Computed values

rev-vdW-DF2//r2SCAN+rVV10 gives the reaction RuO4 → RuO4* (between the inhibitors) at a full inhibitor layer of CF3COOH (bound by CF3COOH → C2O2F3* + ½ H2; 6.3 per nm²) on bare Ru(0001) (1.57 nm² cell) (remark: not checked against measurements; the inhibitors move aside, over an unknown barrier; the top may be a constrained point on the way into the layer) a transition-state energy referenced to the reactants at infinite separation of 2.94 eV and an E_TS − E_IS, with the adsorbed state as initial state (IS) of 3.13 eV.
HSE06-D3(BJ)//r2SCAN+rVV10 gives the reaction SiH3Cl → SiH3* + Cl* on amorphous Al₂O₃ surface bearing 7.2 OH groups per nm² (simulation cell cross-section 1.11 nm²) (remark: r2SCAN+rVV10 missed its lab check on barriers; a lower path may exist; one patch of a glass that a learned potential made; the slab has a lower form) a transition-state energy referenced to the reactants at infinite separation of 0.12 eV.
optB88-vdW//r2SCAN+rVV10 gives the reaction Mo(NMe2)4 → C8H23MoN4* + H* (by C-H scission, on the surface's metal atoms; Mo(NMe2)4 = tetrakis(dimethylamido)molybdenum) at a full inhibitor layer of bis(dimethylamino)dimethylsilane (bound by SiMe2(NMe2)2 → SiC4H12N* + C2H6N*; 1.1 per nm²), less one molecule per cell, on clean TiN(100) surface (simulation cell cross-section 1.78 nm²) (remark: not checked against measurements) a transition-state energy referenced to the reactants at infinite separation of -0.64 eV, an E_TS − E_IS, with the adsorbed state as initial state (IS) of 2.27 eV, an E_TS(inhibited) − E_TS(uninhibited), each at its best site of 2.03 eV and a reaction energy with the products still adsorbed, referenced to the separated reactants of -2.53 eV.
rev-vdW-DF2//r2SCAN+rVV10 predicts that the reaction RuO4 → RuO3* + O* at a full inhibitor layer of diethyl sulfide (bound by Et2S → C4H9S* + ½ H2; 2.7 per nm²) on pristine Cu(111) (simulation cell cross-section 1.48 nm²) (remark: not checked against measurements; from a constrained structure, not a true saddle; the inhibitors move aside, over an unknown barrier) has a transition-state energy referenced to the reactants at infinite separation of -1.97 eV, an E_TS − E_IS, with the adsorbed state as initial state (IS) of 0.68 eV and an E_TS(inhibited) − E_TS(uninhibited), each at its best site of -0.17 eV.
ωB97M-V//r2SCAN+rVV10 gives the reaction [C5H7O2]* + Mo(NtBu)2(NMe2)2 → NMe2* + [C5H7O2]Mo(NtBu)2(NMe2) (Mo(NtBu)2(NMe2)2 = bis(tert-butylimido)bis(dimethylamido)molybdenum) at a full inhibitor layer of acetylacetone (enol) (bound by Hacac + NH2* → C5H7O2* + NH3; 3.4 per nm²), less one molecule per cell, on non-crystalline Si₃N₄ with 4.3 surface NH₂ and 4.3 surface NH per square nanometer (simulation cell cross-section 1.16 nm²) (remark: not checked against measurements; from a constrained structure, not a true saddle; its edge-sharing tetrahedra may be unusually reactive; one patch of a glass that a learned potential made; the slab has a lower form) a transition-state energy referenced to the reactants at infinite separation of 3.46 eV.
rev-vdW-DF2//r2SCAN+rVV10 gives the reaction C-H* + RuO4 → C-(RuO4·H)* at a full inhibitor layer of butanoic acid (bound by nPrCOOH + OH* → C4H7O2* + H2O; 0.7 per nm²) on methyl-terminated amorphous SiO₂ with residual OH (2.8 Si-CH₃ and 1.4 OH per nm²), a model of SiOCH (simulation cell cross-section 1.45 nm²) (remark: not checked against measurements; one patch of a glass that a learned potential made; the slab may have a lower form) a transition-state energy referenced to the reactants at infinite separation of 0.90 eV, an E_TS − E_IS, with the adsorbed state as initial state (IS) of 1.16 eV, an E_TS(inhibited) − E_TS(uninhibited), each at its best site of 0.07 eV and a reaction energy with the products still adsorbed, referenced to the separated reactants of -0.61 eV.
rev-vdW-DF2//r2SCAN+rVV10 gives the reaction Hf(NMe2)4 → C8H23HfN4* + H* (by C-H scission; Hf(NMe2)4 = tetrakis(dimethylamido)hafnium) at a full inhibitor layer of trimethylamine (bound by NMe3 → C3H8N* + ½ H2; 3.4 per nm²) on bare W(110) (1.48 nm² cell) (remark: not checked against measurements; an unconfirmed saddle; the inhibitors move aside, over an unknown barrier) a transition-state energy referenced to the reactants at infinite separation of 0.47 eV, an E_TS − E_IS, with the adsorbed state as initial state (IS) of 1.08 eV and an E_TS(inhibited) − E_TS(uninhibited), each at its best site of 3.51 eV.
optB88-vdW//r2SCAN+rVV10 predicts that the reaction O-H* + Hf(NMe2)4 → O-Hf(NMe2)3* + HNMe2 (Hf(NMe2)4 = tetrakis(dimethylamido)hafnium) at a full inhibitor layer of hexanethiol (bound by HexSH + OH* → C6H13S* + H2O; 4.2 per nm²) on amorphous HfO₂ surface bearing 6.7 OH groups per nm² (simulation cell cross-section 1.19 nm²) (remark: not checked against measurements; a higher saddle may lie on the way; one patch of a glass that a learned potential made; the top may be a constrained point on the way into the layer) has a transition-state energy referenced to the reactants at infinite separation of 2.03 eV and an E_TS(inhibited) − E_TS(uninhibited), each at its best site of 4.05 eV.